crystal  symmetry  case  theory  remark  result
monoclinic WO3  P21/c  F interstitial defect (F_i)  DD-RSH-CAM  -  dNN(F–W) at q = +2 2.00 Å; dNN(F–W) at q = +1 2.04 Å; dNN(F–W) at q = -1 1.91 Å
substitutional F at one Se site next to a vacant Se site in the same Se plane of freestanding single-layer 2H-WSe2  -  -  HSE06 hybrid DFT  the same atoms are lower as another defect; such sites, shapes and spins missed their lab check  minimum F–W distance for defect charge -1 2.09 Å; Bader charge on F (q = -1) -0.76 e; total spin moment, charge state -2 1 μB; minimum F–W distance for defect charge -2 2.08 Å; Bader charge on F (q = -2) -0.77 e